Compound & Theory & Cl-Cl distance (broken bond, in the product) [Å] & Cl-Cl Mayer bond order (broken bond, in the product) & Ru-Cl distance (shorter new bond in the product) [Å] & Ru-Cl Mayer bond order (shorter new bond in the product) & Ru-Cl distance (longer new bond in the product) [Å] & Ru-Cl Mayer bond order (longer new bond in the product) \\
\hline
gas-phase oxidative addition Ru(CH3)Cp(CO) + Cl2 → Ru(CH3)CpCl2(CO) & ωB97X-D3(BJ) & 3.13 & 0.00 & 2.35 & 0.88 & 2.38 & 0.89 \\